Q: What does r²SCAN give for HfTiCr₃As₅ in R3m, #160?
A: The total magnetic moment per atom is 0.00 μB per atom.

Task: estimate the r²SCAN result for ordered Ga₀.₅Al₀.₅N in P3m1, #156.
Answer: volume per atom 10.9 Å3/atom

Q: What does r²SCAN give for MoPO₄ in Cmcm, #63?
A: The E_form is -2.14 eV per atom.

Task: estimate the r²SCAN result for Ga2NbO5 in Pna21.
Answer: mass density 5.50 g/cc, decomposition energy (negative if stable) 26 meV per atom and cohesive energy 5.63 eV per atom

Task: estimate the r²SCAN result for WCuSi₂ in C2/m, #12.
Answer: E_form -0.20 eV per atom

Q: What does r²SCAN give for the (100) surface of CsRbKAuPb₃Sn in Pc, #7?
A: The surface energy γ is 0.22 J m⁻².

Task: estimate the r²SCAN result for MgTa2N4 in P4122.
Answer: theoretical band gap E_g 1.38 eV

Q: What does r2SCAN+U give for BaCoO2 in I-42d?
A: The total magnetic moment per atom is 0.00 μB per atom.

Q: What does r²SCAN give for the (001) surface of Sr₁₀Ni₅O₁₉ in Immm, #71?
A: The work function is 3.54 eV.

Task: estimate the r²SCAN result for Sr₃Ta₃Ni₄ in R3̄m, #166 (remark: the magnetic order is undecided).
Answer: total magnetic moment per atom 0.00 μB per atom

Task: estimate the r²SCAN result for Ca₃GeS₂ in Cmcm, #63.
Answer: total magnetic moment per atom 0.00 μB per atom

Q: What does r²SCAN give for Cr₃CoB₂ in Fmm2, #42?
A: The mass density is 7.26 g/cc, the decomposition energy (negative if stable) is 94 meV per atom, the cohesive energy is 4.78 eV per atom and the density of states at the Fermi level is 0.49 per eV per atom.

Q: What does r²SCAN give for Li₅SbSe in P6₃/mmc, #194?
A: The bulk modulus K is 31 GPa.

Task: estimate the r2SCAN+rVV10 result for Ag₄P₃ in P1̄, #2 (without spin polarization).
Answer: mass density 6.86 g/cc, cohesive energy 3.32 eV per atom and density of states at the Fermi level 0.139 per eV per atom

Q: What does r²SCAN give for Y₂RuO₆ in P2/c, #13?
A: The maximum on-site magnetic moment is 0.92 μ_B, the net magnetization is 0.00 T and the ferromagnetic stabilization energy relative to the lowest competing magnetic order is -13 meV per magnetic atom.

Q: What does r2SCAN+DMFT at 600 K with a fixed double counting, paramagnetic give for V₃GaC in Cmcm, #63?
A: The DMFT-calculated electronic gap of the paramagnet is 0.0 eV, the correlation-induced mass enhancement calculated with DMFT is 1.24, the linear specific-heat coefficient γ (DMFT, per f.u.) is 7.1 mJ/(mol K²), the maximum instantaneous local moment along a single axis (DMFT) is 1.80 μ_B and the largest dynamically screened local magnetic moment along a single axis in the paramagnetic phase (DMFT) is 0.12 μ_B.

Q: What does r²SCAN give for the (131) surface of Nb₂ReCoB₃ in Cmcm, #63?
A: The work function is 4.36 eV.

Task: estimate the r²SCAN result for the (120) surface of FeCo2B in Pnma.
Answer: surface energy γ 2.82 J m⁻²

Q: What does r²SCAN give for VWCu₂ in Ibam, #72?
A: The volume per atom is 13.1 Å3/atom.

Task: estimate the r²SCAN result for ZrNbWN₅ in Pbca, #61.
Answer: mass density 6.89 g/cc and cohesive energy 6.57 eV per atom

Q: What does HSE06 give for BeMnAl₂O₆ in I4₁/amd, #141?
A: The maximum on-site magnetic moment is 2.49 μ_B, the net magnetization is 0.00 T and the ferromagnetic stabilization energy relative to the lowest competing magnetic order is -34 meV per magnetic atom.

Task: estimate the r²SCAN result for Ca₂RuO₅ in P1̄, #2.
Answer: maximum on-site magnetic moment 0.94 μ_B, net magnetization 0.00 T and ferromagnetic stabilization energy relative to the lowest competing magnetic order -15 meV per magnetic atom

Q: What does r²SCAN give for Li₂Sc₄HfV₂N₈ in P3m1, #156?
A: The mass density is 5.56 g/cc, the decomposition energy (negative if stable) is 81 meV per atom, the cohesive energy is 5.99 eV per atom and the density of states at the Fermi level is 0.19 per eV per atom.

Q: What does PBEsol+DMFT at 600 K with a fixed double counting give for TiNb₂Co₄Zn in P4/mmm, #123 (double counting: fixed, bands: pbesol, kelvin: 600)?
A: The proportion of states on the magnetic ions at the poorer edge of the DMFT band gap, defined as 0 if the gap is absent or set by a broad band is 0.00 %.

Q: What does r²SCAN give for Ti₃MoAl₂ in P4/mmm, #123?
A: The mass density is 5.05 g/cc, the decomposition energy (negative if stable) is 51 meV per atom, the cohesive energy is 4.84 eV per atom and the density of states at the Fermi level is 0.55 per eV per atom.

Q: What does r²SCAN give for YCr₂Fe₂Al₈ in Fmmm, #69?
A: The total magnetic moment per atom is 0.31 μB per atom.

Q: What does r2SCAN+rVV10 give for MgV₂Se₄ in P2/c, #13?
A: The volume per atom is 20.5 Å3/atom.

Q: What does r2SCAN+U give for TiV₂O₆ in P4₂/m, #84?
A: The modulus of rigidity is 104 GPa and the modulus of elasticity is 268 GPa.

Q: What does r2SCAN+rVV10 give for CuAsTeSe in P3m1, #156?
A: The E_form is -0.02 eV per atom.

Task: estimate the r²SCAN result for KGd₂Cl₄ in C2/m, #12.
Answer: mass density 4.35 g/cc, decomposition energy (negative if stable) 16 meV per atom and cohesive energy 4.18 eV per atom

Q: What does derived from VASP (r2SCAN) and from the RPA on formation and cohesion (on r2SCAN's orbitals) give for TiMo₂N₄ in Pnnm, #58?
A: The abs(ΔE_f(RPA) − ΔE_f(DFT)) is 0.20 eV per atom.

Q: What does r2SCAN+rVV10 give for AgAu₅Se₃ in P1̄, #2?
A: The volume per atom is 21.4 Å3/atom.